First-principles data

| compound | symmetry | system | experiment | theory | remark | result |
|---|---|---|---|---|---|---|
| rutile magnesium fluoride | #136 | - | size of the birefringence = 0.012 (single crystal, at 589.3 nm), refractive index = 1.385 (at 546 nm) | r2SCAN, of the electrons alone, at long wavelengths | - | birefringence Δn 0.013; index of refraction (n) 1.398 |
| BiO12Re3 | #176 | - | - | HSE06 hybrid DFT | - | calculated minimum direct band gap 4.81 eV |
| AgZn2InTe4 | I-42m | - | - | r2SCAN meta-GGA | - | electronic contribution to the dielectric constant from r2SCAN 8.71 |
| 1T-TiSe2 | P-3m1 | - | - | optB86b-vdW | - | formation enthalpy -1.15 eV atom⁻¹ |
| LuPd8Yb7 | #221 | - | - | r2SCAN meta-GGA | - | calculated band gap Eg 0.00 eV |
| Na3Hg5Sb | P63/mcm | - | - | r2SCAN meta-GGA | - | formation enthalpy -0.24 eV atom⁻¹ |
| CaGeS2 | #11 | - | - | an optimally tuned hybrid with spin-orbit coupling | - | calculated band gap Eg 2.05 eV |
| Mg2Rh4TlGe | P4/mmm | - | - | r2SCAN meta-GGA | - | density 10.21 g/cm^3; decomposition energy (negative if stable) 16 meV per atom; E_coh 4.38 eV atom⁻¹; electronic density of states at the Fermi level N(EF) 0.21 per eV per atom |
| RbCl | Pm-3m | - | RbCl (NaCl type, Fm-3m): refractive index = 1.494 (at 589 nm, 291 K) | r2SCAN, of the electrons alone, at long wavelengths | - | birefringence Δn 0.000; index of refraction (n) 1.607 |
| BeBiF7Hg2 | #9 | - | - | HSE06 hybrid DFT | - | calculated band gap Eg 3.83 eV |
| stannite-type CZTS | - | temperature: 600, doping: 20 | - | a relaxation time of 10 fs in r2SCAN with spin-orbit coupling | - | doping-optimized n-type power factor at 600 K for a 10 fs scattering time 4.4 μW/(cm K²); p-type PF_max (600 K, τ = 10 fs) 43.6 μW/(cm K²) |
| CsP5 | #44 | - | - | an independent-particle absorption spectrum (r2SCAN, shifted to HSE06's gap) | - | birefringence Δn at 589 nm 0.715; refractive index at a wavelength of 589 nm 2.40; calculated absorption onset relative to the band gap 0.33 eV |
| Na2O6Si | #150 | - | - | r2SCAN meta-GGA | without LO-TO splitting | highest Γ-point phonon frequency 933 cm-1 |
| Ga3H3Sb2 | #4 | - | - | r2SCAN+D4 | - | volume 19.1 Å³ per atom |
| BGeLiO4 | #82 | - | - | r2SCAN+rVV10 | - | density 3.71 g/cm^3; decomposition energy (negative if stable) 5 meV per atom; E_coh 5.64 eV atom⁻¹ |
| tungsten oxytribromide (WOBr3) | #5 | - | - | r2SCANh | - | volume 27.0 Å³ per atom |
| layered perovskite Ag2La2O10Ti3 | - | - | - | r2SCAN meta-GGA | - | density 6.24 g/cm^3; decomposition energy (negative if stable) 38 meV per atom; E_coh 6.23 eV atom⁻¹ |
| C4CaN4Se4Zn | #2 | - | - | HSE06 hybrid DFT | - | calculated band gap Eg 4.32 eV |
| NaTaWO6 | R3 | - | - | r2SCAN meta-GGA | - | total magnetic moment per atom 0.00 μ_B/atom |
| CeGePd | #62 | - | - | r2SCAN meta-GGA | - | largest local moment 0.84 μ_B; magnetization 0.00 T; magnitude of the spin polarisation P at the Fermi energy 0.0 %; energetic preference for ferromagnetism over the lowest-lying alternative ordering -10 meV per magnetic atom |
| Cl5Hg4Zr | #38 | wavelength: 633, thickness: 10 | - | r2SCAN+rVV10 | - | b* 3; chroma √(a*² + b*²) 3; integrated solar absorptance A_sol of an optically flat surface 64 %; daylight transmittance at a film thickness of 10 nm 83 %; width of the hyperbolic energy window 0.97 eV; polarization contrast in reflectance at 633 nm 60 points |
| SmTl | #221 | - | - | DFT (PBEsol) | - | PBEsol (∂P/∂T)_V at 300 K 2.83 MPa/K; abs((∂p/∂T)_V) (PBEsol, 300 K) 2.83 MPa/K |
| C2TiW | #194 | wavelength: 633, thickness: 10 | - | r2SCAN meta-GGA | - | chroma √(a*² + b*²) 9; integrated solar absorptance A_sol of an optically flat surface 47 %; daylight transmittance at a film thickness of 10 nm 15 %; width of the hyperbolic energy window 0.00 eV; polarization contrast in reflectance at 633 nm 2 points |
| LiOCN | R3m | - | - | rev-vdW-DF2 | - | total magnetic moment per atom 0.00 μ_B/atom |